| Crystal | System | Method | Remark | Result |
|---|---|---|---|---|
| amorphous multicomponent oxide with In, Ga and Zn cations in a mole ratio of 2:3:1 | Ga atom (bonded to 4 O; 3.73 Å from the defect) at interstitial H (charge +1; as a hydroxyl; nearest metals Ga at 2.4 Å, In at 2.6 Å, In at 2.9 Å, Zn at 3.0 Å and Ga at 3.1 Å) | HSE06 on r²SCAN geometries | such values missed their lab check; a learned potential made the glass; includes a lasting rearrangement of the glass | ⁷¹Ga C_Q -21.2 MHz |
| amorphous ternary oxide containing indium and gallium in a mole ratio of 1 to 1 | Ga atom (bonded to 5 O; 3.64 Å from the defect) at an O vacancy (charge +2; the missing O was bonded to 1 In and 2 Ga; nearest metals Ga at 2.3 Å, Ga at 2.3 Å, Ga at 2.6 Å, Ga at 2.8 Å and In at 3.1 Å) | HSE06 on r²SCAN geometries | such values missed their lab check; a learned potential made the glass | ⁷¹Ga C_Q -29.0 MHz |
| amorphous multicomponent oxide with In, Ga and Zn cations in a mole ratio of 1:3:2 | Ga atom (neighbours O at 1.86, 1.89, 1.95 and 2.11 Å; H at 1.70 Å; nearest metal Zn at 2.87 Å; 1.7 Å from the defect) at an O vacancy holding one H (charge -1; as H on metal; the missing O was bonded to 3 Ga and 1 Zn; nearest metals Ga at 2.0 Å, Ga at 2.2 Å, Ga at 2.4 Å, Zn at 2.4 Å and Ga at 3.0 Å) | r2SCAN | such values missed their lab check; a learned potential made the glass; it may ionize in a larger cell; metals trap two of the electrons, and in HSE06 such forms are almost never as stable as charge +1; includes a lasting rearrangement of the glass | ⁷¹Ga C_Q 8.9 MHz; asymmetry ηQ of the quadrupole coupling tensor 0.31 |
| amorphous multicomponent oxide with In, Ga and Zn cations in a mole ratio of 4:2:3 | Ga atom (bonded to 5 O; 3.57 Å from the defect) at an O vacancy (charge +2; the missing O was bonded to 2 In and 1 Ga; nearest metals In at 2.3 Å, In at 2.3 Å, Ga at 2.4 Å, Zn at 2.6 Å and Zn at 3.4 Å) | r2SCAN | such values missed their lab check; a learned potential made the glass | ⁷¹Ga C_Q 10.0 MHz; asymmetry ηQ of the quadrupole coupling tensor 0.58 |
| amorphous ternary oxide containing indium and gallium in a mole ratio of 1 to 5 | Ga atom (with a share of the trapped electrons; neighbours O at 1.85, 1.90, 2.04 and 2.31 Å; nearest metal Ga at 2.46 Å; 1.59 Å from the defect) at an O vacancy (charge 0; the missing O was bonded to 3 Ga; nearest metals Ga at 1.5 Å, Ga at 1.6 Å, Ga at 2.2 Å, Ga at 3.5 Å and Ga at 3.9 Å) | r2SCAN | such values missed their lab check; a learned potential made the glass | ⁷¹Ga C_Q -25.0 MHz; asymmetry ηQ of the quadrupole coupling tensor 0.88 |
| amorphous multicomponent oxide with In, Ga and Zn cations in a mole ratio of 1:4:1 | Ga atom (bonded to 5 O at 1.85 to 2.04 Å), pristine, quenched model 1 | r²SCAN with semicore states | such values missed their lab check; a learned potential made the glass | ⁷¹Ga C_Q -21.6 MHz |
| amorphous InGaZnO4 | Ga atom (bonded to 4 O; 2.77 Å from the defect) at an O vacancy (charge +2; the missing O was bonded to 1 In and 2 Ga; nearest metals In at 2.1 Å, Ga at 2.6 Å, Ga at 2.7 Å, Ga at 2.8 Å and Zn at 3.0 Å) | r2SCAN | such values missed their lab check; a learned potential made the glass; includes a lasting rearrangement of the glass | ⁷¹Ga C_Q 26.6 MHz; asymmetry ηQ of the quadrupole coupling tensor 0.24 |
| amorphous multicomponent oxide with In, Ga and Zn cations in a mole ratio of 2:2:1 | Ga atom (bonded to 4 O at 1.82 to 1.86 Å), pristine, quenched model 6 | r²SCAN with semicore states | such values missed their lab check; a learned potential made the glass | ⁷¹Ga C_Q -18.9 MHz |